Simulation summary

Within r2SCAN+SOC, the (101) surface of Au5Ag4Ge (space group P4/mmm) (11.4 Å film) is found to have a work function of 4.63 eV.
Bi substituting for Ru in Sr2TiRuO6 (space group Fm-3m) (1 in 4) was studied in r²SCAN, where its substitution energy equals 1.96 eV.
rhombohedral Al₅CuNi₂ (11-20) (space group R3m) (6.9-Å-thick slab) was studied in r2SCAN+rVV10, where its density of states within about 0.2 eV of the Fermi level equals 0.531 states/eV per atom.
orthorhombic Ni₅Mn (010) (space group Cmmm) (5.2-Å-thick slab) was studied in HSEsol, where its net magnetic moment equals 1.37 μB per atom.
Within HSE, Ti6CuGa2 (space group P-62m) (remark: doubtful: it includes the strain energy of another functional's geometry) is found to have a formation energy of -0.25 eV per atom.
orthorhombic ZnHgS₂ (space group Pmc2₁) was studied in GGA-PBEsol, where its mean electron effective mass equals 0.08 electron masses.
Within r²SCAN, a neutral lithium interstitial defect in orthorhombic SnGe₂SiO₈ (space group Cmmm) (supercell size: 24 atoms, reference: pure elements) (remark: doubtful: it includes the strain energy of another functional's geometry) is found to have a formation energy of 0.53 eV.
Within LAK, monoclinic Y₆P₅Bi (space group C2/m) is found to have a calculated band gap of 0.00 eV.
The neutral silicon vacancy (next to 2 Mo, 6 Si, 2 Ta and 2 Ti) in orthorhombic TaMo₂TiSi₄ (space group Pmm2) (simulation box of 32 atoms) was studied in HSE, where its density of states within about 0.4 eV of the Fermi level equals 0.387 states/eV per atom.
The (100) surface of LaVO3 (space group Pnma) (8.2 Å film) was studied in GGA-PBEsol (remark: not the ground state), where its mean distance to the nearest neighbour equals 2.024 Å, its distance between the film's outermost nuclei equals 7.368 Å and its shortest distance between two atoms equals 1.879 Å.
Within GGA-PBEsol, monoclinic Tl₃Cs₂Br₅ (space group C2/m) is found to have a calculated band gap of 2.75 eV.
Within GGA-PBEsol, Pb2CdSe3 (space group Immm) is found to have a shear modulus (Hill average) of 25.19 GPa, a Young's modulus (Hill average) of 65.95 GPa, a Poisson's ratio (Hill average) of 0.309, a longitudinal speed of sound in a polycrystal of 3.373 km/s, a transverse speed of sound in a polycrystal of 1.773 km/s and an elastic Debye temperature of 198.3 K.
Within SevenNet-0+D3(BJ) (machine-learned potential), a sheet of trigonal Li₂TeCl₆ (space group P-31m) (layer count 3) is found to have a cleavage energy of 0.18 J/m².
Cu substituting for Si in Lu2SiO5 (space group P21/c) (1 in 4) was studied in HSE, where its substitution energy equals 10.59 eV.
tetragonal AlZn₄Au₅ (space group P4/mmm) was studied in DFT-LDA (remark: doubtful), where its density of states within about 0.4 eV of the Fermi level equals 0.223 states/eV per atom.
Within HSE, the neutral silicon vacancy in tetragonal Au₆CaSi₂ (space group P4/mmm) (simulation box of 36 atoms) is found to have a density of states within about 0.4 eV of the Fermi level of 0.270 states/eV per atom.